hexagonal Laves phase ScRu2; r2SCAN; worst-axis resistivity scaling figure of merit ρ0 × λ: 14.5 ×10⁻¹⁶ Ω m²
Sr2AuGe2 in C2/m; r2SCAN; worst-axis resistivity scaling figure of merit ρ0 × λ: 73.7 ×10⁻¹⁶ Ω m²
SrLaCu3 in Cmcm; r2SCAN; worst-axis resistivity scaling figure of merit ρ0 × λ: 22.1 ×10⁻¹⁶ Ω m²
URu2Rh in P4/mmm; r2SCAN; worst-axis resistivity scaling figure of merit ρ0 × λ: 10.4 ×10⁻¹⁶ Ω m²
YbAuIn in P-62m; r2SCAN; worst-axis resistivity scaling figure of merit ρ0 × λ: 19.1 ×10⁻¹⁶ Ω m²
TiMnSi in P-62m; r2SCAN; worst-axis resistivity scaling figure of merit ρ0 × λ: 53.4 ×10⁻¹⁶ Ω m²; transport spin polarization Pt: 42 %
MnAu4Al in C2/m; r2SCAN; worst-axis resistivity scaling figure of merit ρ0 × λ: 22.1 ×10⁻¹⁶ Ω m²
AgMg2GeTe4 in I-42m; r²SCAN+rVV10; worst-axis resistivity scaling figure of merit ρ0 × λ: 80.3 ×10⁻¹⁶ Ω m²
La2Pd3AgAs4 in P-4m2; r2SCAN; worst-axis resistivity scaling figure of merit ρ0 × λ: 43.2 ×10⁻¹⁶ Ω m²
MgZrPt in Pnma; r2SCAN; worst-axis resistivity scaling figure of merit ρ0 × λ: 20.6 ×10⁻¹⁶ Ω m²
Ag5Au6Zn in Cmmm; r2SCAN; worst-axis resistivity scaling figure of merit ρ0 × λ: 10.6 ×10⁻¹⁶ Ω m²
SrIr2In3 in Cmcm; r2SCAN; worst-axis resistivity scaling figure of merit ρ0 × λ: 31.6 ×10⁻¹⁶ Ω m²
CaAgGe in Imm2; r2SCAN; worst-axis resistivity scaling figure of merit ρ0 × λ: 40.7 ×10⁻¹⁶ Ω m²
Co2NiPtAl4 in R-3m; r2SCAN; worst-axis resistivity scaling figure of merit ρ0 × λ: 14.2 ×10⁻¹⁶ Ω m²; transport spin polarization Pt: 60 %
La2MgPt4Sn3 in P-4m2; r2SCAN; worst-axis resistivity scaling figure of merit ρ0 × λ: 44.8 ×10⁻¹⁶ Ω m²
CaPd2Sn3 in C2/m; r2SCAN; worst-axis resistivity scaling figure of merit ρ0 × λ: 34.2 ×10⁻¹⁶ Ω m²
Mg2Pd2Bi in P4/mbm; r2SCAN; worst-axis resistivity scaling figure of merit ρ0 × λ: 16.5 ×10⁻¹⁶ Ω m²
BaMg2Pd2Ga2 in R-3m; r2SCAN; worst-axis resistivity scaling figure of merit ρ0 × λ: 28.5 ×10⁻¹⁶ Ω m²; transport spin polarization Pt: -1 %
Ti4AgIn5 in P4/mmm; r2SCAN; worst-axis resistivity scaling figure of merit ρ0 × λ: 66.8 ×10⁻¹⁶ Ω m²
La2NiPt in P2_1/m; r2SCAN; worst-axis resistivity scaling figure of merit ρ0 × λ: 17.2 ×10⁻¹⁶ Ω m²
MgZnAl in Pnma; r2SCAN; worst-axis resistivity scaling figure of merit ρ0 × λ: 23.2 ×10⁻¹⁶ Ω m²
Ba3Rh in Cmcm; r²SCAN+rVV10; worst-axis resistivity scaling figure of merit ρ0 × λ: 51.8 ×10⁻¹⁶ Ω m²; transport spin polarization Pt: 9 %
Sc2W4Ga3C3 in C2/c; r2SCAN; worst-axis resistivity scaling figure of merit ρ0 × λ: 29.8 ×10⁻¹⁶ Ω m²
WPdPt in Imm2; r2SCAN; worst-axis resistivity scaling figure of merit ρ0 × λ: 23.6 ×10⁻¹⁶ Ω m²
CaLaPd5Ge2 in P4/mmm; r2SCAN; worst-axis resistivity scaling figure of merit ρ0 × λ: 24.2 ×10⁻¹⁶ Ω m²
Fe2Sb in I4/mmm; r2SCAN; worst-axis resistivity scaling figure of merit ρ0 × λ: 39.3 ×10⁻¹⁶ Ω m²
hcp Gd in P63/mmc; r2SCAN; worst-axis resistivity scaling figure of merit ρ0 × λ: 28.2 ×10⁻¹⁶ Ω m²; transport spin polarization Pt: 29 %
TiFe2P2 in P-3m1; r2SCAN; worst-axis resistivity scaling figure of merit ρ0 × λ: 22.3 ×10⁻¹⁶ Ω m²
Ca3Ni2Sn2 in Pbcm; r2SCAN; worst-axis resistivity scaling figure of merit ρ0 × λ: 113 ×10⁻¹⁶ Ω m²
PdAsSe4 in P2/m; r²SCAN+rVV10; worst-axis resistivity scaling figure of merit ρ0 × λ: 32.1 ×10⁻¹⁶ Ω m²
Pd6TeSe in Amm2; r2SCAN; worst-axis resistivity scaling figure of merit ρ0 × λ: 25.2 ×10⁻¹⁶ Ω m²
Hf2NiB2 in Cmmm; r2SCAN; worst-axis resistivity scaling figure of merit ρ0 × λ: 43.3 ×10⁻¹⁶ Ω m²